We ran BEEF-vdW on W2Si3Ge (Amm2) (remark: doubtful: it includes the strain energy of another functional's geometry) and found that its formation energy is 0.1 eV/atom. We ran r²SCAN+rVV10 on PbHgTe2 (No. 123) (remark: doubtful: it includes the strain energy of another functional's geometry) and found that its formation energy is -0.1 eV/atom. We ran PET-OMat-S (machine-learned potential) on Nb2CoCu (No. 139) and found that its formation energy is 0.0 eV/atom. When HfWSi (No. 189) is calculated with HSE06 (remark: doubtful: it includes the strain energy of another functional's geometry), the formation energy is -0.6 eV/atom.